{"formula": "amorphous HfO2 with 6.7 OH per nm²", "case": "reaction HfCl4 → HfCl3* + Cl* at a full inhibitor layer of FC6H4NH2 (bound by FC6H4NH2 + OH* → C6H5NF* + H2O; 3.3 per nm²), less one molecule per cell,, 1.19 nm² cell, gas at 10 Pa", "xc": "transition-state theory on ωB97M-V//r2SCAN+rVV10", "remark": "not checked against measurements; one patch of a glass that a learned potential made; with estimated vibrations", "log k (base 10, k in s⁻¹) for the surface reaction from the adsorbed state at 250 °C": -1.2}